DFT results

DFT-LDA gives Mg2Ir2Li3Zn (space group C222, orthorhombic) (remark: doubtful: it includes the strain energy of another functional's geometry) a ΔH_mix relative to MgIrZn2 (I4/mmm) and MgIrLi2 (I4/mmm) of -32.78 meV per atom.